Calculated properties

Compound; System; Functional; Remark; Result
amorphous TiO2 surface bearing 4.1 OH groups per nm²; "reaction O-H* + HfCl4 → O-HfCl3* + HCl at a full inhibitor layer of butanethiol (bound by BuSH + OH* → C4H9S* + H2O; 2.7 per nm²), less one molecule per cell,, surface cell area 1.46 nm², p = 10 Pa"; transition-state theory on optB88-vdW//r²SCAN+rVV10; "not checked against measurements; an unconfirmed saddle; one patch of a glass that a learned potential made; with estimated vibrations"; log10 of the reaction probability per collision (250 °C) 0.0
the gas-phase ligand exchange WCl6 + AlH(CH3)2 → WHCl5 + Al(CH3)2Cl; -; transition-state theory with Eckart tunneling on ωB97M-V//ωB97X-D3(BJ); not checked against measurements; "log10 of the reaction probability per collision (100 °C, high-pressure limit) -6.6; log10 of the reaction probability per collision (200 °C, high-pressure limit) -6.1; log10 of the reaction probability per collision (300 °C, high-pressure limit) -5.8; log10 of the reaction probability per collision (400 °C, high-pressure limit) -5.6"
gas-phase abstraction pathway from MoO2Br2 + H to MoO2Br + HBr; -; transition-state theory with Eckart tunneling on ωB97M-V//ωB97X-D3(BJ); "not checked against measurements; a far lower saddle may exist; another path may be far faster"; "log10 of the reaction probability per collision (100 °C, high-pressure limit) -6.6; log10 of the reaction probability per collision (200 °C, high-pressure limit) -5.7; log10 of the reaction probability per collision (300 °C, high-pressure limit) -5.1; log10 of the reaction probability per collision (400 °C, high-pressure limit) -4.6"
gas-phase reaction Al(CH3CH(CH3)O)(CH3)2 + Si(OH)3(Si(OH)3) → Al(Si(OH)3)(CH3)2 + Si(OH)3(OCH(CH3)2); "second reactant: a molecular model of an oxygen vacancy, which is an Si-Si bond; surface modeled: silica"; transition-state theory with Eckart tunneling on ωB97M-V//ωB97X-D3(BJ); "not checked against measurements; the pair has a much lower bound form, so the molecule may stay on the site instead; another of the model's groups binds in the highest saddle, which may lie too low; overstated, as the saddle lies below the reactants"; "log10 of the reaction probability per collision (100 °C, high-pressure limit) -4.1; log10 of the reaction probability per collision (200 °C, high-pressure limit) -5.0; log10 of the reaction probability per collision (300 °C, high-pressure limit) -5.6; log10 of the reaction probability per collision (400 °C, high-pressure limit) -6.0"